First-principles data

With transition-state theory on rev-vdW-DF2//r²SCAN+rVV10, we obtain for bis(cyclopentadienyl)dihydridomolybdenum adsorbed on a full inhibitor layer of butanethiol (bound by BuSH → C4H9* + S* + ½ H2; 2.7 per nm²), less one molecule per cell, on bare W(110) surface (10 Pa gas pressure, 1.48 nm² cell) (remark: not checked against measurements; with estimated vibrations) a log10 of the equilibrium fractional coverage by the intact molecule, ignoring reactions (250 °C) of 0.0.
With transition-state theory on r²SCAN+rVV10, we obtain for MoCl5 adsorbed on a full inhibitor layer of 1,2,4-triazole (bound by triazole + OH* → C2H2N3* + H2O; 2.7 per nm²), less one molecule per cell, on a-Al2O3 with an OH site density of 7.2 sites/nm² (10 Pa gas pressure, 1.11 nm² cell) (remark: not checked against measurements; one patch of a glass that a learned potential made; the slab has a lower form; with estimated vibrations) a log10 of the equilibrium fractional coverage by the intact molecule, ignoring reactions (400 °C) of -1.2.
With transition-state theory on optB88-vdW//r²SCAN+rVV10, we obtain for bis(cyclopentadienyl)dihydridomolybdenum adsorbed on a full inhibitor layer of acetylacetone (enol) (bound by Hacac + NH2* → C5H7O2* + NH3; 3.4 per nm²) on a-Si3N4 with an areal density of 4.3 per nm² for NH2 and 4.3 per nm² for NH (10 Pa gas pressure, 1.16 nm² cell) (remark: not checked against measurements; one patch of a glass that a learned potential made; the slab has a lower form; with estimated vibrations) a log10 of the equilibrium fractional coverage by the intact molecule, ignoring reactions (250 °C) of -6.0.
Calculations on tricarbonyl(1,3-cyclohexadiene)ruthenium adsorbed on a full inhibitor layer of trimethoxy(propyl)silane (bound by Si(nPr)(OMe)3 → SiC6H15O3* + ½ H2; 1.9 per nm²) on bare Ru(0001) surface (10 Pa gas pressure, 1.57 nm² cell) with transition-state theory on rev-vdW-DF2//r²SCAN+rVV10 (remark: not checked against measurements; it binds more strongly between the inhibitors; with estimated vibrations) yield a log10 of the equilibrium fractional coverage by the intact molecule, ignoring reactions (250 °C) of -9.4.
With transition-state theory on ωB97M-V//r²SCAN+rVV10, we obtain for tetrakis(dimethylamido)hafnium adsorbed on a full inhibitor layer of butanoic acid (bound by nPrCOOH + OH* → C4H7O2* + H2O; 3.4 per nm²) on a-SiO2 with an OH site density of 4.1 sites/nm² (10 Pa gas pressure, 1.45 nm² cell) (remark: not checked against measurements; one patch of a glass that a learned potential made; the slab has a lower form; with estimated vibrations) a log10 of the equilibrium fractional coverage by the intact molecule, ignoring reactions (250 °C) of -6.7.
Calculations on butyl(dimethylamino)dimethylsilane adsorbed on a-HfO2 with an OH site density of 6.7 sites/nm² (10 Pa gas pressure, 1.19 nm² cell) with transition-state theory on rev-vdW-DF2//r²SCAN+rVV10 (remark: not checked against measurements; crowded by its periodic images; one patch of a glass that a learned potential made) yield a log10 of the equilibrium fractional coverage by the intact molecule, ignoring reactions (250 °C) of -6.8.
Calculations on dicarbonyl(cyclopentadienyl)cobalt adsorbed on bare TiN(100) (1.16 nm² cell, gas at 10 Pa) with transition-state theory on rev-vdW-DF2//r²SCAN+rVV10 (remark: not checked against measurements; the adsorbed molecule has a nearly broken bond) yield a log10 of the equilibrium fractional coverage by the intact molecule, ignoring reactions (250 °C) of 0.0.
Calculations on Mo(CO)6 adsorbed on a full inhibitor layer of butanethiol (bound by BuSH → C4H9S* + ½ H2; 5.9 per nm²), less one molecule per cell, on bare Mo(110) surface (10 Pa gas pressure, 1.54 nm² cell) with transition-state theory on optB88-vdW//r²SCAN+rVV10 (remark: not checked against measurements; with estimated vibrations) yield a log10 of the equilibrium fractional coverage by the intact molecule, ignoring reactions (250 °C) of -8.7.
With transition-state theory on optB88-vdW//r²SCAN+rVV10, we obtain for bis(cyclopentadienyl)ruthenium adsorbed on a full inhibitor layer of pyridine (bound by pyridine → C5H4N* + ½ H2; 4.7 per nm²) on bare Cu(111) surface (10 Pa gas pressure, 1.48 nm² cell) (remark: not checked against measurements; with estimated vibrations) a log10 of the equilibrium fractional coverage by the intact molecule, ignoring reactions (250 °C) of -6.3.
With transition-state theory on ωB97M-V//r²SCAN+rVV10, we obtain for tricarbonyl(2,3-dimethylbutadiene)ruthenium adsorbed on a-Ta2O5 with an OH site density of 4.7 sites/nm² (10 Pa gas pressure, 1.27 nm² cell) (remark: not checked against measurements; one patch of a glass that a learned potential made; the slab has a lower form) a log10 of the equilibrium fractional coverage by the intact molecule, ignoring reactions (250 °C) of -3.7.
Calculations on MoCl5 adsorbed on a full inhibitor layer of butanethiol (bound by BuSH + OH* → C4H9S* + H2O; 2.7 per nm²), less one molecule per cell, on amorphous TiO2 with 4.1 OH per nm² (1.46 nm² cell, gas at 10 Pa) with transition-state theory on optB88-vdW//r²SCAN+rVV10 (remark: not checked against measurements; one patch of a glass that a learned potential made; with estimated vibrations) yield a log10 of the equilibrium fractional coverage by the intact molecule, ignoring reactions (400 °C) of -1.6.
Calculations on H2 adsorbed on Si(100)-(2×1), with one H on each dimer atom, carrying the product of Si-H* + RuCpEt(CO)2 → Si-RuEt(CO)2* + CpH (10 Pa gas pressure, 1.18 nm² cell) with transition-state theory on HSE06-D3(BJ)//r²SCAN+rVV10 (remark: not checked against measurements; includes a rearrangement of the surface) yield a log10 of the equilibrium fractional coverage by the intact molecule, ignoring reactions (250 °C) of -3.7.